DFT results

When 1L-PbI2 contacted by TaS2 is calculated with r²SCAN+rVV10 with HSE06 band edges (remark: this method failed a lab check: a barrier's change between two contacts, against spectra), the n-type Schottky barrier is 1.78 eV and the p-type Schottky barrier is 0.807 eV.
We ran r²SCAN+rVV10 with HSE06 band edges on P6/mmm MgB2(10-10) on I-42d CuInSe2(101) (remark: this method failed a lab check: a barrier's change between two metals on one substrate) and found that its n-type Schottky barrier is 0.0319 eV and its p-type Schottky barrier is 0.710 eV.